DFT results

According to r2SCAN, Ti substituting for Cu (TiCu) in CuAl [C2/m] (the 2a Cu site, cell with β = 125°) (remark: not checked against measurements) has a formation energy relative to the most stable Ti site in the extreme Cu-rich limit, where a native defect has zero formation energy of 0.99 eV, a formation energy relative to the most stable Ti site in the extreme Al-rich limit, where a native defect has zero formation energy of 0.52 eV and a ΔE$_f$ relative to the most stable Ti site (midpoint chemical potentials) of 0.54 eV.